First-principles data

W3MoSSe7 [P3m1, #156], neutral W monovacancy (V_W) (site 1 of 3), supercell of 36 atoms / r2SCAN+D3(BJ) / mean radial shift ⟨Δr⟩ of the defect's first neighbours (negative if inward): -0.004 Å / maximum host-atom displacement: 0.044 Å
In2PBi [R3m, #160], (11-20) surface plane, 8.8 Å thick film / GGA-PBE / electron affinity (EA): 3.74 eV
NbWCr2N2 [P4/nmm], (100) surface, 9.0 Å film / GGA-PBE (remark: doubtful) / mean nearest-neighbor separation: 2.012 Å / height difference between the highest and lowest nuclei in the film: 7.995 Å / minimum distance between any two atoms: 1.860 Å
hafnium(IV) silicate [Cmmm, #65], (010) surface plane, 16.3 Å thick film / GGA-PBE / electron affinity (EA): 5.45 eV